First-principles data

The reaction Mo(CO)6 → Mo(CO)5* + CO at a full inhibitor layer of butylphosphonic acid (bound by BuPO3H2 + OH* → PC4H10O3* + H2O; 5.4 per nm²), less one molecule per cell, on OH-terminated amorphous Al$_{2}$O$_{3}$ (7.2 OH nm⁻²) (1.11 nm² supercell) was studied in r2SCAN+rVV10 (remark: not checked against measurements; from a constrained structure, not a true saddle; one patch of a glass that a learned potential made; the reference layer relaxed to a lower form; the slab has a lower form), where its energy of the transition state with respect to the separated reactants equals 4.25 eV and its transition-state energy relative to the adsorbed state equals 4.87 eV.
the gas-phase reaction GeCl3(NMe2) → GeCl3 + NMe2 was studied in a collision-limit estimate on CCSD(T)//PBE0-D3(BJ) (remark: not checked against measurements), where its log10 k$_{∞}$ (s⁻¹), upper bound, 200 °C equals -15.1, its log10 k$_{∞}$ (s⁻¹), upper bound, 300 °C equals -9.1 and its log10 k$_{∞}$ (s⁻¹), upper bound, 400 °C equals -4.8.
Rh(acac)3 adsorbed on Al/Rh-terminated RhAl(110) (acac: acetylacetonate) was studied in r2SCAN+rVV10//rev-vdW-DF2 (remark: the same calculation in rev-vdW-DF2 missed its lab check), where its adsorption energy, with more negative values meaning stronger binding equals -1.38 eV and its energy of formation from Rh(s), CH$_{4}$(g), H$_{2}$O(g) and H$_{2}$(g) equals 17.26 eV.
A Zn atom (bonded to 4 O; 3.11 Å from the defect) at an O vacancy holding two H (charge +2; as one H on metal and a hydroxyl; the missing O was bonded to 1 In, 1 Ga and 1 Zn; nearest metals Ga at 1.6 Å, Zn at 2.0 Å, Zn at 3.0 Å, In at 3.0 Å and In at 3.6 Å) in a-InGaZnO$_{4}$ at a low density of 5.24 g/cm³ was studied in DFT (r2SCAN) (remark: such values missed their lab check; a learned potential made the glass), where its ⁶⁷Zn NQCC (C_Q) equals 31.6 MHz and its EFG asymmetry parameter η equals 0.69.
Within PBE0-D3(BJ), the gas-phase reaction GaH3(CO) → GaH3 + CO is found to have a r(Ga-C), leaving ligand, reactant geometry of 2.214 Å, a total WMBO to the leaving ligand of 0.56, a relaxed stretching force constant of the bond being broken of 43 N/m, an atoms-in-molecules (AIM) charge on the leaving ligand in the reactant of 0.01 e and a non-ZPE-corrected dissociation energy to fragments in their unrelaxed geometries of 49 kJ mol⁻¹.
gaseous InCl3(CO) (name: carbonyltrichloroindium) was studied in B2GP-PLYP-D3(BJ)//ωB97X-D3(BJ) (remark: not checked against measurements; the ion is at best metastable), where its electron affinity (adiabatic) equals 1.98 eV and its anion vertical detachment energy equals 3.02 eV.
The reaction [C2H5O]* + MoO2Cl2 → Cl* + [C2H5O]MoO2Cl at a full inhibitor layer of ethanol (bound by EtOH + OH* → C2H5O* + H2O; 3.4 per nm²) on OH-terminated amorphous SiO$_{2}$ (4.1 OH nm⁻²) (1.45 nm² supercell) was studied in HSE06-D3(BJ)//r2SCAN+rVV10 (remark: not checked against measurements; an unconfirmed saddle; one patch of a glass that a learned potential made; the slab has a lower form), where its energy of the transition state with respect to the separated reactants equals 0.57 eV and its transition-state energy relative to the adsorbed state equals 1.27 eV.
Within ωB97M-V//ωB97X-D3(BJ), anion bond dissociation (SiO⁻ → O + Si⁻, gas phase) (remark: not checked against measurements; more diffuse functions might bind the anion more) is found to have a 0 K dissociation energy of 6.97 eV.
interstitial H in non-crystalline Ga-Zn oxide of metal ratio Ga:Zn = 5:1 (charge state q = +1, hydroxyl with r(O–Ga) = 1.87, 1.91 Å and r(H···O) = 1.6 Å to the next O) was studied in DFT (r2SCAN) (remark: a learned potential made the glass; this method's wavenumbers just missed their lab check), where its O-H stretching vibration wavenumber without anharmonic correction equals 2863 cm-1, its r(O–H) equals 1.009 Å and its q$_{Bader}$(H) equals 0.64 e.
the Nb(110) slab with a single Pt-for-Nb substitution at 4.6 Å depth was studied in BEEF-vdW on rescaled rev-vdW-DF2 geometries (remark: the same calculation in rev-vdW-DF2 missed its lab check on pure metals), where its reaction energy ΔE for host + Pt(s) → Pt-substituted host + Nb(s) equals -1.77 eV.
Within harmonic transition-state theory on r2SCAN+rVV10//rev-vdW-DF2, the reaction BN* → B* + N* on Ir(111) (remark: the same calculation in rev-vdW-DF2 missed its lab check on barriers) is found to have a log10 of the forward rate coefficient in s⁻¹ at 200 °C of 1.3, a log10 of the forward rate coefficient in s⁻¹ at 300 °C of 3.3, a log10 of the forward rate coefficient in s⁻¹ at 400 °C of 4.7 and a common logarithm of the rate constant of the back reaction in s⁻¹ per site, at 300 °C and unit coverages of -0.6.
Within DFT (r2SCAN), an ordered alloy with Ga on 1 of 4 In sites in InP in F$\bar{4}$3m, #216 (cell formula In$_{3}$GaP$_{4}$, SG P$\bar{4}$3m, charge 0, shear plane (111), shear direction [11$\bar{2}$], other σ$_{ij}$ = 0) is found to have a relative change in shear-plane spacing at 42% shear strain of -2.0 % and a relative change in shear-plane spacing at 45.5% shear strain of -2.3 %.
Within HSE06 on r2SCAN+rVV10 geometries, a polar o-phase (Pca21) Hf$_{0.5}$Zr$_{0.5}$O$_{2}$ (011) film with 4 layers of metal ions and vacuum on both sides (polarization along c, alternating Hf and Zr planes, 1 F⁻ adsorbed on the positive surface and as many O replaced by F on the negative surface per 37 Å² cell) (remark: not checked against measurements) is found to have a surface energy σ (mean of both faces, relative to the crystal and free HF and H2O at 0 K) of 0.77 J m⁻², a ΔE vs. bulk m-phase (P21/c) and free HF and H$_{2}$O at 0 K of 514.1 meV per cation, a parent bulk phase energy with the monoclinic (P21/c) bulk set to zero of 66.5 meV per cation, a formation energy per surface charge pair from the bare film and HF, with H$_{2}$O as byproduct (negative values are favorable) of -4.107 eV, a difference in vacuum energy level, positively poled face minus negatively poled face of 1.99 eV and an ionization energy shift with respect to the bare film (referenced to the bulk band edge, average of both faces) of 1.16 eV.
Within RPBE//r2SCAN+rVV10, the ligand transfer F* + Hacac → acac* + HF, which hands acac to a top Hf atom (originally bonded to 5 F and 1 O) on am-HfO$_{2}$ with 6.7 F per nm² of surface (1.19 nm² surface cell) (remark: r2SCAN+rVV10 missed its lab check on barriers; a higher saddle may lie on the way; one patch of a glass that a learned potential made; the barrier may be largely the molecule's release from another site; the product has a lower form; the saddle may be that of another motion; the surface is metastable, as it has a lower form) is found to have an effective activation energy E$_{a}$,eff (largest uphill climb from any state to a later one, desorption included) of 0.89 eV.
A $\mathrm{Cr_{Zn}}$ center in zincite (OZn) (charge +2, spin 1, about C3v symmetry, nucleus: O with 1 Cr at 1.79 Å and 3 Zn at 2.11 Å, 1.79 Å from the atom with the most spin) was studied in PBEsol on HSE06 geometries, where its ¹⁷O A$_{iso}$ equals 1.01 MHz, its ¹⁷O anisotropic hfi parameter (A∥ − a)/2 equals 3.82 MHz, its ¹⁷O quadrupole coupling constant equals -1.83 MHz and its local spin population from Voronoi analysis equals 0.042 electrons.
the reaction Ni(acac)2* → Ni(acac)* + acac* on Al/Ni-terminated NiAl(110) precovered with 12.2 Al per nm² (1.64 nm² cell, acac: acetylacetonate) was studied in optB88-vdW//rev-vdW-DF2 (remark: the same calculation in rev-vdW-DF2 missed its lab check on clean surfaces' barriers; the barrier may be far too high, as the path may not begin at the reactant's lowest pose; the saddle has no imaginary mode on a rigid slab; the saddle is mainly another motion than the bond's breaking), where its apparent activation barrier, referenced to the gas-phase reactant equals -3.08 eV.